Computed values

With r²SCAN, we obtain for CeTi₂O₆ (No. 15) an average QTAIM charge of Ce of 2.49 e, an average QTAIM charge of Ti of 2.32 e and an average QTAIM charge of O of -1.19 e.
Calculations on K₂BiPuO₆ (No. 225) with HSE06 yield a calculated energy band gap of 1.93 eV.